With PBEsol in Quantum ESPRESSO on r2SCAN+rVV10 geometries, we obtain for a shorted BaTiO3-based FeCAP (P4mm phase, (001) orientation) with Au(001) electrodes (t = 17 cation planes, TiO2 termination, face-centred cubic Au electrodes at the film's in-plane lattice constant, abrupt monodomain slab) (remark: the same calculation in HSE06 missed its lab check; sensitive to the k-mesh; carriers spilled into the film in r2SCAN+rVV10, so barriers and fields reflect a pinned band edge, not the interface) a φ_Bn at the interface where P points from the electrode into the film of -0.12 eV, an n-type Schottky barrier with polarisation pointing towards the interface of -0.26 eV, a Schottky barrier for holes Φ_Bp (P away from the contact) of 1.93 eV and a hole barrier height for polarization directed toward the interface of 2.07 eV.
With RPBE on r2SCAN+rVV10 geometries, we obtain for tetragonal P4mm PbTiO3 (001) grown on a SrO-terminated SrRuO3(001) bottom electrode and capped with an Ag(001) top electrode, in short circuit (N = 17 cation planes, TiO2 termination, cubic-perovskite SrRuO3 and fcc Ag strained into registry with the film, abrupt monodomain model, down-polarized) (remark: the same calculation in HSE06 missed its lab check; the top electrode is strained by up to 5.0%; sensitive to the k-mesh; carriers spilled into the film in r2SCAN+rVV10, so barriers and fields reflect a pinned band edge, not the interface) a φ_Bn at the interface where P points from the electrode into the film of 0.78 eV, an n-type Schottky barrier with polarisation pointing towards the interface of -0.37 eV, a Schottky barrier for holes Φ_Bp (P away from the contact) of 0.93 eV and a hole barrier height for polarization directed toward the interface of 2.08 eV.
Calculations on a shorted capacitor of wurtzite Al0.67Sc0.33N (0001) on Pt(111) and under W-ended WN(0001) (8 cation planes thick, ordered alloy with zigzag chains of the rarer cation, fcc Pt and NiAs-type WN strained to fit the film, abrupt single-domain model, polarized away from the top interface) with TASK on r2SCAN+rVV10 geometries (remark: the same calculation in HSE06 missed its lab check) yield a φ_Bn at the interface where P points from the electrode into the film of 1.07 eV, an n-type Schottky barrier with polarisation pointing towards the interface of 2.73 eV, a Schottky barrier for holes Φ_Bp (P away from the contact) of 2.98 eV and a hole barrier height for polarization directed toward the interface of 1.33 eV.
With RPBE on r2SCAN+rVV10 geometries, we obtain for a polar o-phase (Pca21) Hf0.5Zr0.5O2 (001) layer between two grounded Si-terminated CoSi2 (001) contacts (8 cation planes thick, ordered alloy, fluorite-type CoSi2 strained to fit the film, abrupt single-domain model, polarization counted from cubic fluorite, with 1/2 O removed and 1/2 F added for each outermost cation at its top interface, polarized away from the top interface) (remark: the same calculation in HSE06 missed its lab check; the electrode is strained by up to 5.1%) a φ_Bn at the interface where P points from the electrode into the film of 1.03 eV, an n-type Schottky barrier with polarisation pointing towards the interface of 1.35 eV, a Schottky barrier for holes Φ_Bp (P away from the contact) of 3.11 eV and a hole barrier height for polarization directed toward the interface of 2.79 eV.
Calculations on a short-circuited TiN(111)/Al0.67Sc0.33N(0001)/TiN(111) capacitor with a wurtzite film and Ti-terminated electrodes (8 cation planes thick, ordered alloy with zigzag chains of the rarer cation, rock-salt TiN strained to fit the film, abrupt single-domain model, with Al in place of all the outermost cations at its top interface, polarized away from the top interface) with RPBE on r2SCAN+rVV10 geometries (remark: the same calculation in HSE06 missed its lab check; the electrode is strained by up to 5.6%) yield a φ_Bn at the interface where P points from the electrode into the film of 0.60 eV, an n-type Schottky barrier with polarisation pointing towards the interface of 1.65 eV, a Schottky barrier for holes Φ_Bp (P away from the contact) of 2.55 eV and a hole barrier height for polarization directed toward the interface of 1.50 eV.
Calculations on a shorted capacitor of wurtzite Al0.86B0.14N (0001) between N-ended NbN(111) electrodes (8 cation planes thick, ordered alloy with zigzag chains of the rarer cation, rock-salt NbN strained to fit the film, single domain) with HSE06 band edges on the r2SCAN+rVV10 line-up (remark: this method missed its lab check; an electrode reconstructed; an interface reacted) yield a φ_Bn at the interface where P points from the electrode into the film of 3.57 eV, an n-type Schottky barrier with polarisation pointing towards the interface of 2.62 eV, a Schottky barrier for holes Φ_Bp (P away from the contact) of 1.87 eV and a hole barrier height for polarization directed toward the interface of 2.82 eV.
With TASK on r2SCAN+rVV10 geometries, we obtain for an orthorhombic (Pca2_1) HfO2(001) ferroelectric capacitor with W(110) electrodes at zero bias (8 cation planes thick, bcc W strained to fit the film, abrupt single-domain model, polarization counted from cubic fluorite, with 1/2 O added for each outermost cation at its top interface, polarized away from the top interface) (remark: the same calculation in HSE06 missed its lab check) a φ_Bn at the interface where P points from the electrode into the film of 2.54 eV, an n-type Schottky barrier with polarisation pointing towards the interface of 2.85 eV, a Schottky barrier for holes Φ_Bp (P away from the contact) of 3.31 eV and a hole barrier height for polarization directed toward the interface of 3.00 eV.
Calculations on an orthorhombic (Pca2_1) Hf0.5Zr0.5O2(111) ferroelectric capacitor with Ru(0001) electrodes at zero bias (6 cation planes thick, ordered alloy, hcp Ru strained to fit the film, abrupt single-domain model, polarization counted from cubic fluorite, with Zr in place of all the outermost cations at its top interface, polarized toward the top interface) with RPBE on r2SCAN+rVV10 geometries (remark: the same calculation in HSE06 missed its lab check) yield a φ_Bn at the interface where P points from the electrode into the film of 1.63 eV, an n-type Schottky barrier with polarisation pointing towards the interface of 1.89 eV, a Schottky barrier for holes Φ_Bp (P away from the contact) of 2.50 eV and a hole barrier height for polarization directed toward the interface of 2.24 eV.
Calculations on a shorted capacitor of wurtzite AlN (0001) between Pt(111) electrodes (8 cation planes thick, fcc Pt strained to fit the film, single domain, with 1/3 O added for each outermost cation at its top interface, polarized away from the top interface) with PBEsol with a finer k-mesh on r2SCAN+rVV10 geometries (remark: the same calculation in HSE06 missed its lab check; an electrode reconstructed; an interface reacted) yield a φ_Bn at the interface where P points from the electrode into the film of 2.83 eV, an n-type Schottky barrier with polarisation pointing towards the interface of 2.96 eV, a Schottky barrier for holes Φ_Bp (P away from the contact) of 1.39 eV and a hole barrier height for polarization directed toward the interface of 1.27 eV.
With RPBE on r2SCAN+rVV10 geometries, we obtain for (001)-oriented polar orthorhombic Hf0.5Zr0.5O2 (space group Pca2_1) between short-circuited titanium-terminated TiN(111) electrodes (8 cation planes, ordered alloy model, TiN in the rock-salt structure strained to fit the film, abrupt interfaces with a single polar domain, P counted from cubic fluorite, top-interface first electrode plane with its metal swapped for W, polarized toward the top interface) (remark: the same calculation in HSE06 missed its lab check) a φ_Bn at the interface where P points from the electrode into the film of 0.84 eV, an n-type Schottky barrier with polarisation pointing towards the interface of 1.44 eV, a Schottky barrier for holes Φ_Bp (P away from the contact) of 3.32 eV and a hole barrier height for polarization directed toward the interface of 2.72 eV.
With r2SCAN+rVV10, we obtain for an orthorhombic (Pca2_1) ZrO2(111) ferroelectric capacitor with Ru(0001) electrodes at zero bias (6 cation planes thick, hcp Ru strained to fit the film, abrupt single-domain model, polarization counted from cubic fluorite, with 1/2 O added for each outermost cation at its top interface, polarized toward the top interface) (remark: the same calculation in HSE06 missed its lab check) a φ_Bn at the interface where P points from the electrode into the film of 1.69 eV, an n-type Schottky barrier with polarisation pointing towards the interface of 2.22 eV, a Schottky barrier for holes Φ_Bp (P away from the contact) of 2.71 eV and a hole barrier height for polarization directed toward the interface of 2.19 eV.
With HSE06 band edges on the r2SCAN+rVV10 line-up, we obtain for a short-circuited Rh(111)/Hf0.5Zr0.5O2(111)/Rh(111) capacitor with the film in the ferroelectric Pca2_1 phase (6 cation planes thick, ordered alloy, fcc Rh strained to fit the film, abrupt single-domain model, polarization counted from cubic fluorite, with 1/2 O removed and 1/2 F added for each outermost cation at its top interface, polarized away from the top interface) (remark: this method missed its lab check) a φ_Bn at the interface where P points from the electrode into the film of 2.17 eV, an n-type Schottky barrier with polarisation pointing towards the interface of 2.60 eV, a Schottky barrier for holes Φ_Bp (P away from the contact) of 3.54 eV and a hole barrier height for polarization directed toward the interface of 3.12 eV.
With RPBE on r2SCAN+rVV10 geometries, we obtain for an orthorhombic (Pca2_1) ZrO2(001) ferroelectric capacitor with Mo(110) electrodes at zero bias (8 cation planes thick, bcc Mo strained to fit the film, abrupt single-domain model, polarization counted from cubic fluorite, with 1/2 H added for each outermost cation at its top interface, polarized toward the top interface) (remark: the same calculation in HSE06 missed its lab check) a φ_Bn at the interface where P points from the electrode into the film of 1.23 eV, an n-type Schottky barrier with polarisation pointing towards the interface of 1.16 eV, a Schottky barrier for holes Φ_Bp (P away from the contact) of 2.72 eV and a hole barrier height for polarization directed toward the interface of 2.79 eV.
With HSE06 band edges on the r2SCAN+rVV10 line-up, we obtain for a short-circuited Pt(111)/Hf0.5Zr0.5O2(111)/Pt(111) capacitor with the film in the ferroelectric Pca2_1 phase (monodomain ordered-alloy ferroelectric 10 cation layers thick, fcc Pt constrained to its in-plane lattice, abrupt interfaces, polarization with respect to Fm-3m fluorite) (remark: this method missed its lab check; an electrode reconstructed) a φ_Bn at the interface where P points from the electrode into the film of 2.85 eV, an n-type Schottky barrier with polarisation pointing towards the interface of 2.82 eV, a Schottky barrier for holes Φ_Bp (P away from the contact) of 2.89 eV and a hole barrier height for polarization directed toward the interface of 2.92 eV.
Calculations on a short-circuited Cr(111)/HfO2(111)/Cr(111) capacitor with the film in the ferroelectric Pca2_1 phase (6-cation-layer film, bcc-Cr strained to the film lattice, abrupt monodomain model, polarization referenced to the cubic fluorite phase) with HSE06 band edges on the r2SCAN+rVV10 line-up (remark: this method missed its lab check; the electrode is strained by up to 5.6%; sensitive to spin) yield a φ_Bn at the interface where P points from the electrode into the film of 1.80 eV, an n-type Schottky barrier with polarisation pointing towards the interface of 2.26 eV, a Schottky barrier for holes Φ_Bp (P away from the contact) of 4.37 eV and a hole barrier height for polarization directed toward the interface of 3.90 eV.
Calculations on (001)-oriented polar orthorhombic ZrO2 (space group Pca2_1) between short-circuited boron-terminated ZrB2(0001) electrodes (8 cation monolayers, single-domain state, abrupt contacts to AlB2-type ZrB2 strained onto the film, P defined relative to centrosymmetric cubic fluorite) with RPBE on r2SCAN+rVV10 geometries (remark: the same calculation in HSE06 missed its lab check) yield an n-type Schottky barrier with polarisation pointing towards the interface of 1.89 eV and a hole barrier height for polarization directed toward the interface of 2.10 eV.
With PBEsol on r2SCAN+rVV10 geometries, we obtain for a shorted PbZr0.5Ti0.5O3-based FeCAP (P4mm phase, (001) orientation) with Ag(001) electrodes (16 cation planes thick, ending in (Zr,Ti)O2 below and PbO above, ordered alloy, fcc Ag strained to fit the film, single domain, polarized away from the top interface) (remark: the same calculation in HSE06 missed its lab check; an interface reacted; a band edge may be pinned at the Fermi level) a φ_Bn at the interface where P points from the electrode into the film of 1.39 eV, an n-type Schottky barrier with polarisation pointing towards the interface of 0.17 eV, a Schottky barrier for holes Φ_Bp (P away from the contact) of 1.02 eV and a hole barrier height for polarization directed toward the interface of 2.24 eV.
With RPBE on r2SCAN+rVV10 geometries, we obtain for (001)-oriented polar orthorhombic Hf0.5Zr0.5O2 (space group Pca2_1) between short-circuited tantalum-terminated TaN(111) electrodes (8 cation planes thick, ordered alloy, rock-salt TaN strained to fit the film, abrupt single-domain model, polarization counted from cubic fluorite, with 1 O added for each outermost cation at its top interface, polarized toward the top interface) (remark: the same calculation in HSE06 missed its lab check; an electrode reconstructed) a φ_Bn at the interface where P points from the electrode into the film of 0.89 eV, an n-type Schottky barrier with polarisation pointing towards the interface of 0.63 eV, a Schottky barrier for holes Φ_Bp (P away from the contact) of 3.28 eV and a hole barrier height for polarization directed toward the interface of 3.54 eV.